Ta2Co3Ru [No. 166] | PET-OMat-S (machine-learned potential) (remark: doubtful: the cell and its end members may not have kept one structure) | energy relative to the composition-weighted average of TaCo2 and TaRu2 in their Fd-3m forms -9.977 meV per atom